Calculated properties

r2SCAN+rVV10 gives one HCl molecule in compacted SiO2 glass (at one cell's bottleneck, in a ring of 11 Si and 11 O atoms, centred 1.39 Å from the nearest atom of the undisturbed glass, closest contact H to O 2.03 Å, at the transition state) (remark: the glass is a bond-switching model; for the intact gas, which may also react with the glass) a harmonic wavenumber ν̃ of the highest-frequency guest mode in a rigid glass matrix of 2770 cm-1, a 2nd highest harmonic vibrational wavenumber of the guest in the rigid glass of 810 cm-1, a 3rd highest harmonic frequency of the guest (host atoms fixed) of 310 cm-1, a 4th highest harmonic frequency from the guest-only partial Hessian of 220 cm-1 and a 5th highest harmonic frequency from the guest-only partial Hessian of 160 cm-1.
r2SCAN+rVV10 predicts that one triplet O2 molecule in porous organosilicate glass (SiCOH) with two methyl groups to three Si (modelled as Si27C18O45H54) (at one cell's lowest site, centred 2.6 Å from the nearest atom of the undisturbed glass, closest contact O to H 2.58 Å, at rest) (remark: the glass is a bond-switching model; the search can miss sites where the gas takes an electron or reacts) has a harmonic wavenumber ν̃ of the highest-frequency guest mode in a rigid glass matrix of 1630 cm-1, a 2nd highest harmonic vibrational wavenumber of the guest in the rigid glass of 90 cm-1, a 3rd highest harmonic frequency of the guest (host atoms fixed) of 70 cm-1, a 4th highest harmonic frequency from the guest-only partial Hessian of 50 cm-1 and a 5th highest harmonic frequency from the guest-only partial Hessian of 50 cm-1.
r2SCAN+rVV10 gives one H2O molecule in TiO2 glass (at one cell's bottleneck, centred 2.04 Å from the nearest atom of the undisturbed glass, closest contact H to O 1.59 Å, at the transition state) (remark: a learned potential made the glass; for the intact gas, which may also react with the glass; the gas only turns or shifts at the saddle; a lower path may be missing) a harmonic wavenumber ν̃ of the highest-frequency guest mode in a rigid glass matrix of 3310 cm-1, a 2nd highest harmonic vibrational wavenumber of the guest in the rigid glass of 3210 cm-1, a 3rd highest harmonic frequency of the guest (host atoms fixed) of 1560 cm-1, a 4th highest harmonic frequency from the guest-only partial Hessian of 1070 cm-1, a 5th highest harmonic frequency from the guest-only partial Hessian of 920 cm-1 and a 6th highest harmonic frequency from the guest-only partial Hessian of 450 cm-1.
r2SCAN+rVV10 predicts that one Ne atom in Si4O5N2 glass (at one cell's lowest site, centred 2.91 Å from the nearest atom of the undisturbed glass, closest contact Ne to O 2.93 Å, at rest) (remark: a learned potential made the glass) has a harmonic wavenumber ν̃ of the highest-frequency guest mode in a rigid glass matrix of 90 cm-1, a 2nd highest harmonic vibrational wavenumber of the guest in the rigid glass of 50 cm-1 and a 3rd highest harmonic frequency of the guest (host atoms fixed) of 30 cm-1.
r2SCAN+rVV10 gives one CH4 molecule in low-k organosilicate glass (SiCOH) with a 1:3 CH3:Si ratio (Si30C10O55H30 supercell) (at one cell's lowest site, centred 2.55 Å from the nearest atom of the undisturbed glass, closest contact H to H 2.41 Å, at rest) (remark: the glass is a bond-switching model) a 7th highest harmonic frequency from the guest-only partial Hessian of 1320 cm-1, a 8th highest harmonic frequency from the guest-only partial Hessian of 1310 cm-1, a 9th highest harmonic frequency from the guest-only partial Hessian of 1300 cm-1, a 10th highest harmonic frequency from the guest-only partial Hessian of 190 cm-1, a 11th highest harmonic frequency from the guest-only partial Hessian of 160 cm-1 and a 12th highest harmonic frequency from the guest-only partial Hessian of 110 cm-1.
r2SCAN+rVV10 gives one CH4 molecule in a-SiN:H ([H] = 20 at.%, cell composition Si44N62H26) (at one cell's bottleneck, in a ring of 6 Si and 6 N atoms, centred 0.89 Å from the nearest atom of the undisturbed glass, closest contact H to N 1.86 Å, at the transition state) (remark: the glass is a bond-switching model) a 13th highest harmonic frequency from the guest-only partial Hessian of 450 cm-1 and a 14th highest harmonic frequency from the guest-only partial Hessian of 350 cm-1.
r2SCAN+rVV10 predicts that one H2 molecule in amorphous SiOCN network in which 11% of the atoms are hydrogen (simulation cell Si40O40N18C10H14) (at one cell's lowest site, centred 2.45 Å from the nearest atom of the undisturbed glass, closest contact H to H 2.42 Å, at rest) (remark: the glass is a bond-switching model) has a harmonic wavenumber ν̃ of the highest-frequency guest mode in a rigid glass matrix of 4340 cm-1, a 2nd highest harmonic vibrational wavenumber of the guest in the rigid glass of 300 cm-1, a 3rd highest harmonic frequency of the guest (host atoms fixed) of 210 cm-1 and a 4th highest harmonic frequency from the guest-only partial Hessian of 190 cm-1.
r2SCAN+rVV10 predicts that one NH3 molecule in 7 at.% F-doped silica glass (SiOF) modeled as Si36F8O68 (at one cell's bottleneck, in a ring of 10 Si and 10 O atoms, centred 1.72 Å from the nearest atom of the undisturbed glass, closest contact N to Si 2.00 Å, at the transition state) (remark: the glass is a bond-switching model) has a harmonic wavenumber ν̃ of the highest-frequency guest mode in a rigid glass matrix of 3520 cm-1, a 2nd highest harmonic vibrational wavenumber of the guest in the rigid glass of 3470 cm-1, a 3rd highest harmonic frequency of the guest (host atoms fixed) of 3390 cm-1, a 4th highest harmonic frequency from the guest-only partial Hessian of 1620 cm-1, a 5th highest harmonic frequency from the guest-only partial Hessian of 1620 cm-1 and a 6th highest harmonic frequency from the guest-only partial Hessian of 1330 cm-1.
r2SCAN+rVV10 predicts that one Kr atom in Al2O3 glass (at one cell's bottleneck, in a ring of 5 Al and 5 O atoms, centred 1.56 Å from the nearest atom of the undisturbed glass, closest contact Kr to O 2.46 Å, at the transition state) (remark: a learned potential made the glass; bonds of the glass change; one of the path's saddles is unconfirmed, so the barrier may be too low; a lower path may be missing; the top is approximate, as no saddle converged) has a harmonic wavenumber ν̃ of the highest-frequency guest mode in a rigid glass matrix of 240 cm-1 and a 2nd highest harmonic vibrational wavenumber of the guest in the rigid glass of 190 cm-1.
r2SCAN+rVV10 predicts that one N2 molecule in hydrogenated amorphous silicon carbonitride (a-SiCN:H, 21 at.% H, Si46N32C26H28 cell) (at one cell's lowest site, centred 2.36 Å from the nearest atom of the undisturbed glass, closest contact N to H 2.20 Å, at rest) (remark: the glass is a bond-switching model; for the intact gas, which may also react with the glass) has a harmonic wavenumber ν̃ of the highest-frequency guest mode in a rigid glass matrix of 2490 cm-1, a 2nd highest harmonic vibrational wavenumber of the guest in the rigid glass of 150 cm-1, a 3rd highest harmonic frequency of the guest (host atoms fixed) of 120 cm-1, a 4th highest harmonic frequency from the guest-only partial Hessian of 90 cm-1, a 5th highest harmonic frequency from the guest-only partial Hessian of 70 cm-1 and a 6th highest harmonic frequency from the guest-only partial Hessian of 60 cm-1.
r2SCAN+rVV10 gives one triplet O2 molecule in HfSiO4 glass (at one cell's lowest site, centred 3.04 Å from the nearest atom of the undisturbed glass, closest contact O to O 2.94 Å, at rest) (remark: a learned potential made the glass; the search can miss sites where the gas takes an electron or reacts) a harmonic wavenumber ν̃ of the highest-frequency guest mode in a rigid glass matrix of 1630 cm-1, a 2nd highest harmonic vibrational wavenumber of the guest in the rigid glass of 110 cm-1, a 3rd highest harmonic frequency of the guest (host atoms fixed) of 90 cm-1, a 4th highest harmonic frequency from the guest-only partial Hessian of 50 cm-1, a 5th highest harmonic frequency from the guest-only partial Hessian of 50 cm-1 and a 6th highest harmonic frequency from the guest-only partial Hessian of 30 cm-1.
r2SCAN+rVV10 gives one triplet O2 molecule in hydrogenated amorphous silicon carbonitride (a-SiCN:H, 39 at.% H, Si36N22C28H54 cell) (at one cell's bottleneck, centred 2.04 Å from the nearest atom of the undisturbed glass, closest contact O to H 2.20 Å, at the transition state) (remark: the glass is a bond-switching model; the search can miss sites where the gas takes an electron or reacts) a harmonic wavenumber ν̃ of the highest-frequency guest mode in a rigid glass matrix of 1570 cm-1, a 2nd highest harmonic vibrational wavenumber of the guest in the rigid glass of 200 cm-1, a 3rd highest harmonic frequency of the guest (host atoms fixed) of 170 cm-1, a 4th highest harmonic frequency from the guest-only partial Hessian of 150 cm-1 and a 5th highest harmonic frequency from the guest-only partial Hessian of 100 cm-1.
r2SCAN+rVV10 predicts that one H2 molecule in methylated silica glass (SiCOH) with equal numbers of methyl groups and Si atoms (simulation cell Si22C22O33H66) (at one cell's bottleneck, centred 1.32 Å from the nearest atom of the undisturbed glass, closest contact H to H 2.02 Å, at the transition state) (remark: the glass is a bond-switching model) has a harmonic wavenumber ν̃ of the highest-frequency guest mode in a rigid glass matrix of 4410 cm-1, a 2nd highest harmonic vibrational wavenumber of the guest in the rigid glass of 470 cm-1, a 3rd highest harmonic frequency of the guest (host atoms fixed) of 360 cm-1, a 4th highest harmonic frequency from the guest-only partial Hessian of 310 cm-1 and a 5th highest harmonic frequency from the guest-only partial Hessian of 200 cm-1.
r2SCAN+rVV10 predicts that one H2 molecule in InGaZnO4 glass (at one cell's bottleneck, in a ring of 3 Ga, 1 In and 4 O atoms, centred 1.88 Å from the nearest atom of the undisturbed glass, closest contact H to O 1.95 Å, at the transition state) (remark: a learned potential made the glass; for the intact gas, which may also react with the glass) has a harmonic wavenumber ν̃ of the highest-frequency guest mode in a rigid glass matrix of 4190 cm-1, a 2nd highest harmonic vibrational wavenumber of the guest in the rigid glass of 980 cm-1, a 3rd highest harmonic frequency of the guest (host atoms fixed) of 960 cm-1, a 4th highest harmonic frequency from the guest-only partial Hessian of 610 cm-1 and a 5th highest harmonic frequency from the guest-only partial Hessian of 540 cm-1.
r2SCAN+rVV10 predicts that one Xe atom in bridged organosilica glass (SiCOH) with 25% CH2 and 75% O bridges (simulated as Si32C16O48H32) (at one cell's bottleneck, in a ring of 8 Si, 2 C and 6 O atoms, centred 1.61 Å from the nearest atom of the undisturbed glass, closest contact Xe to O 2.93 Å, at the transition state) (remark: the glass is a bond-switching model) has a harmonic wavenumber ν̃ of the highest-frequency guest mode in a rigid glass matrix of 130 cm-1 and a 2nd highest harmonic vibrational wavenumber of the guest in the rigid glass of 80 cm-1.
r2SCAN+rVV10 predicts that one H2O molecule in amorphous SiO2 with one OH group per six Si atoms (Si36O75H6 model) (at one cell's bottleneck, in a ring of 12 Si and 12 O atoms, centred 2.13 Å from the nearest atom of the undisturbed glass, closest contact H to O 1.93 Å, at the transition state) (remark: the glass is a bond-switching model; a lower path may be missing) has a harmonic wavenumber ν̃ of the highest-frequency guest mode in a rigid glass matrix of 3790 cm-1, a 2nd highest harmonic vibrational wavenumber of the guest in the rigid glass of 3700 cm-1, a 3rd highest harmonic frequency of the guest (host atoms fixed) of 1610 cm-1, a 4th highest harmonic frequency from the guest-only partial Hessian of 550 cm-1, a 5th highest harmonic frequency from the guest-only partial Hessian of 520 cm-1 and a 6th highest harmonic frequency from the guest-only partial Hessian of 420 cm-1.
r2SCAN+rVV10 gives one Ne atom in amorphous ZrO2 (at one cell's bottleneck, in a ring of 4 Zr and 4 O atoms, centred 1.56 Å from the nearest atom of the undisturbed glass, closest contact Ne to O 2.07 Å, at the transition state) (remark: a learned potential made the glass) a harmonic wavenumber ν̃ of the highest-frequency guest mode in a rigid glass matrix of 510 cm-1 and a 2nd highest harmonic vibrational wavenumber of the guest in the rigid glass of 250 cm-1.
r2SCAN+rVV10 gives one H2O molecule in hydrogenated amorphous carbon (a-C:H) with 36% H (modelled as C96H54) (at one cell's bottleneck, in a ring of 24 C atoms, centred 1.65 Å from the nearest atom of the undisturbed glass, closest contact H to C 1.77 Å, at the transition state) (remark: the glass is a bond-switching model; for the intact gas, which may also react with the glass) a 7th highest harmonic frequency from the guest-only partial Hessian of 370 cm-1 and a 8th highest harmonic frequency from the guest-only partial Hessian of 110 cm-1.
r2SCAN+rVV10 predicts that one CH4 molecule in amorphous SiBCN network in which 8% of the atoms are hydrogen (simulation cell Si28B24N54C8H10) (at one cell's lowest site, centred 2.61 Å from the nearest atom of the undisturbed glass, closest contact H to H 2.04 Å, at rest) (remark: the glass is a bond-switching model; bonds of the glass change; for the intact gas, which may also react with the glass; counted from a lower form of the glass) has a 7th highest harmonic frequency from the guest-only partial Hessian of 1340 cm-1, a 8th highest harmonic frequency from the guest-only partial Hessian of 1310 cm-1, a 9th highest harmonic frequency from the guest-only partial Hessian of 1300 cm-1, a 10th highest harmonic frequency from the guest-only partial Hessian of 330 cm-1, a 11th highest harmonic frequency from the guest-only partial Hessian of 330 cm-1 and a 12th highest harmonic frequency from the guest-only partial Hessian of 290 cm-1.
r2SCAN+rVV10 predicts that one H2 molecule in hydrogenated amorphous silicon carbide (SiC:H) with 42% H (modelled as Si40C44H60) (at one cell's lowest site, centred 2.15 Å from the nearest atom of the undisturbed glass, closest contact H to H 2.08 Å, at rest) (remark: the glass is a bond-switching model) has a harmonic wavenumber ν̃ of the highest-frequency guest mode in a rigid glass matrix of 4340 cm-1, a 2nd highest harmonic vibrational wavenumber of the guest in the rigid glass of 420 cm-1, a 3rd highest harmonic frequency of the guest (host atoms fixed) of 370 cm-1, a 4th highest harmonic frequency from the guest-only partial Hessian of 320 cm-1, a 5th highest harmonic frequency from the guest-only partial Hessian of 210 cm-1 and a 6th highest harmonic frequency from the guest-only partial Hessian of 190 cm-1.
r2SCAN+rVV10 predicts that one Ar atom in borophosphosilicate glass with three B and two P to 14 Si (modelled as Si28B6P4O75) (at one cell's lowest site, centred 3.11 Å from the nearest atom of the undisturbed glass, closest contact Ar to O 3.14 Å, at rest) (remark: the glass is a bond-switching model) has a harmonic wavenumber ν̃ of the highest-frequency guest mode in a rigid glass matrix of 100 cm-1, a 2nd highest harmonic vibrational wavenumber of the guest in the rigid glass of 90 cm-1 and a 3rd highest harmonic frequency of the guest (host atoms fixed) of 60 cm-1.
r2SCAN+rVV10 gives one Ne atom in amorphous silicon oxycarbide with 9% C and no H (modelled as Si42C10O64) (at one cell's lowest site, centred 3 Å from the nearest atom of the undisturbed glass, closest contact Ne to O 3.01 Å, at rest) (remark: the glass is a bond-switching model) a harmonic wavenumber ν̃ of the highest-frequency guest mode in a rigid glass matrix of 70 cm-1, a 2nd highest harmonic vibrational wavenumber of the guest in the rigid glass of 50 cm-1 and a 3rd highest harmonic frequency of the guest (host atoms fixed) of 40 cm-1.
r2SCAN+rVV10 gives one He atom in amorphous Nb2O5 (at one cell's bottleneck, in a ring of 6 Nb and 6 O atoms, centred 2.08 Å from the nearest atom of the undisturbed glass, closest contact He to O 2.35 Å, at the transition state) (remark: a learned potential made the glass) a harmonic wavenumber ν̃ of the highest-frequency guest mode in a rigid glass matrix of 400 cm-1 and a 2nd highest harmonic vibrational wavenumber of the guest in the rigid glass of 260 cm-1.